First-principles data

According to r2SCAN+rVV10, the reaction O-AlMe2* + iPrOH → O-AlMe(OiPr)* + CH4 (co-reactant's ligand exchange; following O-H* + AlMe3 → O-AlMe2* + CH4; the grafted Al is bonded to one O and one OH of the surface) on SiO₂(101) (α-cristobalite, 4.9 single silanols/nm²) (in-plane supercell area of 1.63 nm²) has a length of the newly formed Al–O bond in the product of 1.73 Å and a length of the newly formed H–O bond in the product of 0.97 Å.